{"compound": "amorphous InGaZnO4", "system": "O atom (bonded to 2 In, 1 Ga and 1 Zn; 2.92 Å from the defect) at an O vacancy holding one H (charge -1; as H on metal; the missing O was bonded to 1 In, 1 Ga and 1 Zn; nearest metals Zn at 2.0 Å, In at 2.1 Å, Ga at 2.2 Å, Ga at 2.6 Å and Ga at 2.9 Å)", "method": "LAK on r2SCAN geometries", "remark": "such values missed their lab check; a learned potential made the glass; it may ionize in a larger cell; metals trap two of the electrons, and in HSE06 such forms are almost never as stable as charge +1", "NQCC C_Q for ¹⁷O [MHz]": -1.55}